Simulation summary

## tetragonal ordered Ge₀.₅Si₀.₅O₂ (I-4, no. 82)
DFT-r2SCAN results
ΔHf: -2.37 eV per atom

## rhombohedral NbSeBr (R3m, no. 160)
DFT-r2SCAN results
high-frequency dielectric constant ε∞ (r2SCAN): 11.42

## tetragonal NaGa₂Al₂ (I4/mmm, no. 139)
DFT-r2SCAN results
electrical resistivity of a square nanowire 8 nm wide at 300 K (r2SCAN): 21.7 micro-ohm cm

## hexagonal LaPtPb (P-62m, no. 189)
DFT-r2SCAN results
ΔHf: -1.00 eV per atom